Computed values

bixbyite In2O3 (space group Ia-3), Zn on In's site, on the In site with 6 O neighbours at a mean 2.19 Å, net spin 1 μB at charge 0 and 0 μB at charge -1, in a metastable form at charge 0 / HSE06 (remark: the same atoms are lower as another defect) / configuration-coordinate difference ΔQ between the q = 0 and q = -1 equilibrium geometries: 2.50 amu^½ Å / maximum atomic displacement between charge states 0 and -1: 0.20 Å